Calculated properties

r²SCAN run on Zn6Ir2Mg (R-3m) finished: zz component of the Ir electric-field-gradient tensor in its principal axis system = -8.03 ×10²¹ V/m², (Vxx − Vyy)/Vzz at the Ir site = 0.00
r²SCAN run on iridium(VI) oxide (R-3c) finished: zz component of the Ir electric-field-gradient tensor in its principal axis system = 12.3 ×10²¹ V/m², (Vxx − Vyy)/Vzz at the Ir site = 0.00, abs(CQ) for Ir = 242 MHz, highest zero-field quadrupole resonance frequency of the Ir nuclei = 121 MHz
r²SCAN run on Os2Ac5O12 (C2/m) finished: zz component of the Os electric-field-gradient tensor in its principal axis system = -42.7 ×10²¹ V/m², (Vxx − Vyy)/Vzz at the Os site = 0.81, abs(CQ) for Os = 887 MHz, highest zero-field quadrupole resonance frequency of the Os nuclei = 490 MHz
r²SCAN run on AuPdGdSi2 (I-4m2) finished: zz component of the Gd electric-field-gradient tensor in its principal axis system = 0.88 ×10²¹ V/m², abs(CQ) for Gd = 27.0 MHz, highest zero-field quadrupole resonance frequency of the Gd nuclei = 13.5 MHz, zz component of the Pd electric-field-gradient tensor in its principal axis system = -0.86 ×10²¹ V/m²
r2SCAN+rVV10 run on CH6Cl3HgN (P3_2) finished: zz component of the Hg electric-field-gradient tensor in its principal axis system = -39.5 ×10²¹ V/m², (Vxx − Vyy)/Vzz at the Hg site = 0.13
r²SCAN run on Ba8AgIn2 (C2/m) finished: zz component of the Ag electric-field-gradient tensor in its principal axis system = -3.70 ×10²¹ V/m², (Vxx − Vyy)/Vzz at the Ag site = 0.64, zz component of the In electric-field-gradient tensor in its principal axis system = -6.95 ×10²¹ V/m², (Vxx − Vyy)/Vzz at the In site = 0.80, abs(CQ) for In = 130 MHz, highest zero-field quadrupole resonance frequency of the In nuclei = 20.5 MHz
r2SCAN+rVV10 run on UY2K2Te6 (C2/m) finished: zz component of the K electric-field-gradient tensor in its principal axis system = -0.81 ×10²¹ V/m², (Vxx − Vyy)/Vzz at the K site = 0.06, zz component of the Y electric-field-gradient tensor in its principal axis system = 0.21 ×10²¹ V/m², (Vxx − Vyy)/Vzz at the Y site = 0.33
r²SCAN run on Ir2Co3La8 (C2/m) finished: zz component of the Ir electric-field-gradient tensor in its principal axis system = 9.21 ×10²¹ V/m², (Vxx − Vyy)/Vzz at the Ir site = 0.79, abs(CQ) for Ir = 182 MHz, highest zero-field quadrupole resonance frequency of the Ir nuclei = 99.9 MHz